We ran r2SCAN on colquiriite-type LiCaGaF6 and found that its minimum Ga–F interatomic distance is 1.89 Å, its minimum Li–F interatomic distance is 2.00 Å and its minimum Ca–F interatomic distance is 2.28 Å.
We ran r2SCAN+rVV10 on indium(III) chloride (InCl3) in C2/m and found that its minimum In–Cl interatomic distance is 2.53 Å.
We ran r2SCAN on ScInS2 in R3m and found that its minimum Sc–S interatomic distance is 2.58 Å and its minimum In–S interatomic distance is 3.09 Å.
When ytterbium aluminum borate (YbAl3(BO3)4) in R32 is calculated with r2SCAN, the minimum B–O interatomic distance is 1.37 Å, the minimum Al–O interatomic distance is 1.86 Å and the minimum Yb–O interatomic distance is 2.30 Å.
We ran r2SCAN+rVV10 on Ba(OH)Br·2H2O in P4/nmm and found that its minimum O–H interatomic distance is 0.96 Å, its minimum Ba–O interatomic distance is 2.78 Å and its minimum Ba–Br interatomic distance is 3.37 Å.
We ran r2SCAN on Pt2GaCrO8 in Cmmm and found that its minimum Cr–O interatomic distance is 1.91 Å, its minimum Ga–O interatomic distance is 1.95 Å and its minimum Pt–O interatomic distance is 1.97 Å.
When Sr2HfO4 in P4_2/ncm is calculated with r2SCAN, the minimum Hf–O interatomic distance is 2.06 Å and the minimum Sr–O interatomic distance is 2.41 Å.
We ran r2SCAN+rVV10 on indium(III) telluride (In2Te3) in Cc and found that its minimum In–Te interatomic distance is 2.73 Å.
When PrPdP in P6_3/mmc is calculated with r2SCAN, the minimum Pd–P interatomic distance is 2.44 Å and the minimum Pr–Pd interatomic distance is 3.15 Å.
When NiV4S8 in C2/m is calculated with r2SCAN, the minimum V–S interatomic distance is 2.31 Å and the minimum Ni–S interatomic distance is 2.40 Å.
We ran r2SCAN+U on LiFe2F6 in P4_2nm and found that its minimum Fe–F interatomic distance is 1.93 Å and its minimum Li–F interatomic distance is 1.99 Å.
When lithium hexafluoroniobate (LiNbF6) in R-3 is calculated with r2SCAN, the minimum Nb–F interatomic distance is 1.90 Å and the minimum Li–F interatomic distance is 2.01 Å.